DFT results

r2SCAN predicts that Co₈IrFe₅ (Amm2) has a mean Fe–neighbor distance (12 nearest neighbors) of 2.572 angstrom.
PBEsol predicts that Cd substituting for Bi in Pt5InBi (P4/mmm) (1 in 4) has an energy of substitution of 0.3 eV.
SCAN+rVV10 predicts that SrSbAsO6 (P312) (remark: doubtful: it includes the strain energy of another functional's geometry) has a formation energy from the elements of -2.1 eV atom⁻¹.
PBEsol predicts that a (001)-oriented Mo₃Ge₂Si₄ surface (I4/mmm) (11.9 Å film) has a calculated energy band gap of 0.0 eV.
HSE06 predicts that Sn substituting for Te in stannite Cu2HgSiTe4 (I-42m) (1 in 16) (remark: doubtful: it includes the strain energy of another functional's geometry) has an energy of substitution of 2.0 eV.
rMGGAC gives a sheet of H2CoO2 (P-3m1) (1 layer) a spin polarization near the Fermi level of -100 % and a largest local magnetic moment (spin contribution) of 2.763 Bohr magnetons.
r2SCAN gives a tin dopant on an indium site in TlSe-type thallium indium ditelluride (25% Sn) an a of 8.631 angstrom, a cell length c of 7.337 angstrom, a mean dopant-site bond length (CN = 4) of 2.928 angstrom and a relative change in volume per atom of 0.148 %.
vdW-DF-C09 gives a (100)-oriented Ga₅Mn₂Ti surface (I4/mmm) (9.5 Å film) a magnetization M of 0.7 μB per atom.